Computed values

crystal & symmetry & system & theory & remark & result \\
\hline
Ca-substituted polar orthorhombic HfO2 with Ca on 6.25% of cation sites and 3.12% of the O sites vacant to compensate it & - & stress-free, one quasi-random Hf30Ca2O62 cell, single domain, axis 1 the long one and 3 along the polarization as counted from fluorite & r2SCAN+rVV10 & not checked against measurements & stiffness coefficient C44 89 GPa; stiffness coefficient C55 82 GPa; stiffness coefficient C66 116 GPa \\
an isolated pair of neutral Tc and Sn atoms & - & lowest electronic state found, head-on collision, by centre-of-mass energy & scalar-relativistic LDA & not checked against measurements & classical turning point at 1000 eV 0.702 angstrom; classical turning point at 3000 eV 0.504 angstrom \\
In in place of one Si atom 2.5 Å below the Ni/Si-terminated NiSi(111) surface & - & axes b < a < c & rev-vdW-DF2 & this method missed its lab check on pure metals & substitutional incorporation energy (In source: gaseous InH3 minus 3/2 H2, Si sink: crystalline Si) -0.82 eV; solute segregation energy (zero at the corresponding site 4.9 Å deep, negative where this site is more stable) -0.01 eV \\
Sn_Ru at the Σ5(310)[001] STGB in RuAl (CsCl structure) & - & 3.55 solute atoms per nm² & r2SCAN + Landauer transport & this method missed its lab check on pure metals' clean boundaries; may not be converged & added area-specific resistance vs. the undoped boundary 0.13 fΩ m²; resistance–area product (RA) 2.52 fΩ m²; mean electron reflection probability 76.7 %; Landauer conductance divided by cross-sectional area 0.3041 ×10¹⁵ S/m² \\
tantalum nitride (TaN) & P-6m2 & C interstitial defect, another low site, C takes a site of N and pushes that atom out, C next to 6 Ta, host N displaced off the lattice sites, 0.03 Å from the nearest ideal N site & r2SCAN & - & net Bader charge of carbon -1.70 e; carbon atomic volume V from Bader partitioning 10.7 Å³ \\
alpha-quartz SiO2 & P3221 & K migration by the interstitial mechanism, path: the lowest for long-range travel along one line, charge +1 & HSE06 & depends on the cell's size; not checked against measurements & lowest principal component of the activation elastic dipole tensor, transition state minus the orientation average of the ground state (positive if the crystal expands) -3.2 eV; intermediate principal component of the activation elastic dipole, saddle point minus orientation-averaged ground state (positive if it expands the crystal) 0.3 eV; largest principal value of the saddle-point elastic dipole tensor relative to the orientationally averaged ground-state dipole tensor (positive for lattice expansion) 3.9 eV \\
gas-phase reaction BiH2(NiPr2) → BiH + HNiPr2 & - & - & PBE0-D3(BJ) & not checked against measurements; spin-orbit coupling is treated only roughly & reaction enthalpy at 298 K -30.3 kJ mol⁻¹; entropy of reaction at 298 K and 1 bar 147 J/(mol K) \\
Ag & Fm-3m & P_Ag at the (111) intrinsic stacking fault, relative to its site in the bulk & PBEsol on rescaled r2SCAN geometries (VASP) & not checked against measurements & E_seg (hexagonal stacking, 1.2 Å from the fault midplane) -0.071 eV; E_site at d = 3.6 Å from the fault center (cubic layer) -0.035 eV \\
CO/In0.5Ga0.5As(110), clean surface & - & coverage 0.69 per nm², intact & r2SCAN+rVV10 & the alloy is an ordered stand-in & surface distortion energy 0.06 eV; adsorbate strain energy (distortion/interaction analysis) 0.00 eV; interaction energy of the deformed adsorbate and surface -0.51 eV; nonlocal correlation contribution to the adsorption energy (dispersion) -0.11 eV; change in zero-point energy upon adsorption 0.05 eV; highest harmonic wavenumber of the adsorbate 2163 cm^-1 \\
4H-SiC & - & Ti interstitial defect, 4H polytype, charge +1, spin 3/2, about C3v symmetry & r2SCAN on HSE06 geometries & - & summed spin population Σρ(C) 0.76 electrons; summed spin population Σρ(Si) 0.75 electrons; summed spin population Σρ(Ti) 1.48 electrons \\
monoclinic HfO2 & P21/c & Al on Hf's site, charge +1, spin 1, about C1 symmetry, nucleus: O with 1 Al at 2.10 Å and 2 Hf at 2.25 to 2.36 Å, with the most spin & r2SCAN on HSE06 geometries & a lower, rearranged state exists; in a test radical the isotropic part was over 25% off the all-electron value & ¹⁷O Fermi contact term -49.7 MHz; ¹⁷O dipolar hyperfine coupling T (A∥ = a_iso + 2T) -56.3 MHz \\
amorphous multicomponent oxide with In, Ga and Zn cations in a mole ratio of 2:1:1 & - & In atom (with a share of the trapped electrons; neighbours O at 2.11, 2.20, 2.32 and 2.56 Å; nearest metal In at 2.90 Å; 4.99 Å from the defect) at an O vacancy holding one H (charge -1; as H on metal; the missing O was bonded to 3 In and 1 Zn; nearest metals Zn at 1.9 Å, In at 2.2 Å, In at 2.2 Å, In at 2.8 Å and Zn at 3.5 Å) & r2SCAN & such values missed their lab check, which had only other elements; a learned potential made the glass; it may ionize in a larger cell; metals trap two of the electrons, and in HSE06 such forms are almost never as stable as charge +1 & C_Q(¹¹⁵In) -335 MHz; EFG asymmetry parameter η 0.53 \\
SiO2 on pseudomorphic Si0.5Ge0.5(001) with the in-plane lattice constant of Si & - & Si dangling bond (backed by two Si and one Ge, a centre of the Pb family) near the interface, 0.9 Å into the Si0.5Ge0.5 from interface 1, total charge 0, reaction: Si• + H2 → Si-H + H & HSE06 & one path at one site in one model; the released atom ends up bonded, not free; the reactants have a lower arrangement; this method missed its lab check & activation barrier in the forward direction 1.13 eV \\
amorphous HfO2 between TiN(001) electrodes with 5.2 more O per nm² & - & O atom (bonded to 3 Hf at 2.03 to 2.23 Å; 2.6 Å from the defect's centre; 4.5 Å into the amorphous HfO2 from the electrode's outer plane) at an O vacancy (4.2 Å into the amorphous HfO2 from the electrode's outer plane) in a stack & LAK ΔSCF on r2SCAN geometries & atoms' shifts narrowly missed their lab check; one small model of the interface; the stack has a lower, rebuilt form; includes a wider rearrangement of the stack; atoms move off their sites; the defect has rebonded away from its first site; the shift's zero is unsure by a few tenths of an eV & O 1s CLS vs. the mean BE 3–5.5 Å from the metal in defect-free a-HfO2 0.54 eV \\
thermal ALD of Ru on Ru(0001) from Ru(CH2CHCH2)2(cod), then CH3CH2I, then H2 & - & doses: 10 Pa for 2 s then 100 Pa for 10 s then 100 Pa for 10 s, with 5 s purges, cod: 1,5-cyclooctadiene & a mean-field microkinetic model on r2SCAN+rVV10//rev-vdW-DF2 (worse than guessing on published processes) & this model missed its lab check; the model has no sink for the precursor's carbon, so any that stays limits growth; no growth of Ru; that may be false, as this functional puts deposition too far uphill & net growth per cycle (GPC) of Ru at 300 °C 0.00 atoms/nm² \\
amorphous WO3 with 4.1 OH per nm² (a model of tungsten's native oxide) & - & bis(ethylcyclopentadienyl)ruthenium adsorbed on a full inhibitor layer of bis(dimethylamino)dimethylsilane (bound by SiMe2(NMe2)2 + 2 H* → SiC4H13N* + C2H7N; 2.0 per nm²), 1.46 nm² cell & rev-vdW-DF2//r2SCAN+rVV10 & not checked against measurements; one patch of a glass that a learned potential made & adsorption energy of the intact molecule, negative when bound -0.70 eV \\
aqueous-phase scission of the silicon–oxygen bond in SiF3-OSi(OH)3 (a molecular model for SiO2) by the HF2⁻ ion & - & 3 further explicit waters, etchant at 1 mol/L, associative path & r2SCAN-D4/SMD//B3LYP-D4 & this method missed its lab check & ΔG(separated reactants → reactant complex) at 25 °C -7.2 kJ mol⁻¹; Gibbs free energy of the first transition state (Si-F bond formation and H transfer) relative to the separated reactants at 25 °C 0.3 kJ mol⁻¹; relative Gibbs energy of intermediate 1 (adduct, 25 °C, separated reactants = 0) -41.5 kJ mol⁻¹; Gibbs energy change from the separated reactants to transition state 2 (formation of the Si–F bond accompanied by hydrogen transfer) at 25 °C -13.3 kJ mol⁻¹; ΔG of the second intermediate vs. separated reactants (adduct, 25 °C) -37.1 kJ mol⁻¹; Gibbs free energy of the third intermediate (adduct) relative to the separated reactants at 25 °C -51.3 kJ mol⁻¹ \\
amorphous multicomponent oxide with In, Ga and Zn cations in a mole ratio of 1:3:2 & - & Ga atom (bonded to 4 O; 3.93 Å from the defect) at an O vacancy holding two H (charge +2; as one H on metal and a hydroxyl; the missing O was bonded to 2 Ga and 1 Zn; nearest metals Ga at 1.7 Å, Zn at 1.9 Å, Ga at 2.5 Å, Ga at 3.1 Å and In at 3.5 Å) & r2SCAN & such values missed their lab check; a learned potential made the glass & C_Q(⁷¹Ga) 16.5 MHz; EFG asymmetry parameter η 0.53 \\
gas-phase reaction e + ZnBrI → ZnI + Br⁺ + 2e & - & - & CCSD(T)//ωB97X-D3(BJ) & not checked against measurements & thermochemical threshold at 0 K 15.53 eV \\
the gas-phase reaction TiF(OMe)3 → Ti(OMe)3 + F & - & - & CCSD(T)//PBE0-D3(BJ) & - & bond dissociation energy at 298 K (as an enthalpy) 564.6 kJ mol⁻¹ \\
bare molybdenum(110) & - & bis(tert-butylimido)bis(dimethylamido)molybdenum adsorbed on a full inhibitor layer of acetic acid (bound by AcOH → C2H3O* + O* + ½ H2; 3.9 per nm²), 1.54 nm² cell & r2SCAN+rVV10 & not checked against measurements & adsorption energy of the intact molecule, negative when bound -1.02 eV \\
reaction MoCl2(OH)(g) + e⁻ → MoCl(OH)⁺(g) + Cl(g) + 2e⁻ & - & - & r2SCAN-D4//ωB97X-D3(BJ) & not checked against measurements & thermochemical threshold at 0 K 12.03 eV \\
low-density a-InGaZnO4 model with ρ = 5.24 g·cm⁻³ & - & Ga atom (neighbours O at 1.80, 1.82 and 1.84 Å; H at 1.70 Å; nearest metal Ga at 3.11 Å; 1.7 Å from the defect) at an O vacancy holding one H (charge +1; as H on metal; the missing O was bonded to 2 Ga and 2 Zn; nearest metals Ga at 1.8 Å, Ga at 1.9 Å, Zn at 2.6 Å, Zn at 3.3 Å and Zn at 3.6 Å) & LAK ΔSCF on r2SCAN geometries & not checked against measurements; a learned potential made the glass; without the cell's charged background, about 0.2 eV higher per unit of positive charge & Ga 2p BE shift vs. mean Ga BE of the defect-free film 0.30 eV \\
W(110) with 3.5 F per nm² on its terrace & - & etch step *WO + *F → WOF(g) (the W is an adatom, and takes F from the terrace), 1.13 nm² cell & rev-vdW-DF2//r2SCAN+rVV10 & not checked against measurements & energy change of the surface reaction up to the adsorbed products, without desorption -0.78 eV \\
gas-phase electron-impact dissociative ionization SiH3(NSi2H6) + e⁻ → NSi2H6⁺ (rearranged) + SiH3 + 2e⁻ & - & - & CCSD(T)//ωB97X-D3(BJ) & not checked against measurements & thermochemical threshold at 0 K 10.45 eV \\
Rh(acac)(CO)2 adsorbed on Rh(111) precovered with 5.1 O per nm² & - & 1.57 nm² cell, acac: acetylacetonate & rev-vdW-DF2 & this method missed its lab check on clean surfaces & chemisorption or physisorption energy (negative if bound) -2.55 eV; change in adsorption energy relative to the clean surface (positive = weaker binding) 0.72 eV \\
surface reaction Al(CH3)2_ads → Al(CH3)_ads + CH3_ads on Al3Ta(110), Al termination & - & - & RPBE//rev-vdW-DF2 & no saddle was found on the path; the top lies below the separated reactants or products & maximum energy along the proposed reaction path, relative to the adsorbed reactant 0.09 eV \\
gas-phase reaction HfCp2Cl2 + HOSiH2OSiH2OH → Hf(OSiH2OSiH2OH)Cp2Cl + HCl & - & second reactant: a molecular model of a pair of neighbouring silanols; surface modeled: silica & ωB97X-D3(BJ) & - & Mayer's bond order for the new hydrogen-chlorine bond in the second-listed product 0.99 \\
SiH3F on Si-terminated Mo3Si(110) & - & - & r2SCAN+rVV10//rev-vdW-DF2 & the same calculation in rev-vdW-DF2 missed its lab check & chemisorption or physisorption energy (negative if bound) -1.72 eV; formation energy taking HF(g), SiH4(g) and H2(g) as reference states -2.88 eV \\
Li-Zr co-doped wurtzite GaN with 12.5% Li and 25% Zr on the cation sites & - & stress-free, one quasi-random Ga30Zr12Li6N48 cell, single domain & LDA & not checked against measurements & piezoelectric stress constant e33 2.87 C/m2; piezoelectric stress constant e31 -0.62 C/m2; piezoelectric stress constant e15 -0.25 C/m2; piezoelectric stress constant e31,f of a clamped thin film -2.37 C/m2 \\
wurtzite-structure ZnO with 33.3% of its cation sites occupied by Mg & - & stress-free, one quasi-random Zn32Mg16O48 cell, uniform polarization reversal through the layered hexagonal structure & HSE06 on r2SCAN+rVV10 geometries & - & computed VBM–CBM gap (at the transition state) 3.37 eV \\
B1 N1 & F-43m & B-site C, charge -1, C relaxed off the site, no free-carrier scattering & r2SCAN + T-matrix and Boltzmann transport & this method missed its lab check on dopants that give free carriers; the defect's scattering is probably a little low & lattice thermal conductivity at 300 K for a defect concentration of 1 × 10¹⁷ cm⁻³ 813 W m-1 K-1; lattice thermal conductivity at 300 K for a defect concentration of 1 × 10¹⁸ cm⁻³ 805 W m-1 K-1; κ_lat(300 K) at a defect concentration of 1×10¹⁹ cm⁻³ 732 W m-1 K-1; k_ph (300 K, defect conc. 1e20 cm⁻³) 460 W m-1 K-1; κ_L at 300 K with 1 × 10²¹ defects/cm³ 211 W m-1 K-1 \\